First-principles data

With HSE06, we obtain for CuSb [Fm-3m] an electronic DOS in a window of about ±0.2 eV centered on the Fermi energy of 0.405 states/eV per atom and a Fermi velocity averaged over the Fermi surface of 13.66 10⁵ m/s. Calculations on hexagonal W2GaC [P63/mmc, hexagonal] with HSE06 yield a softest optical mode frequency at q = 0 (negative if unstable) of 60.01 cm⁻¹.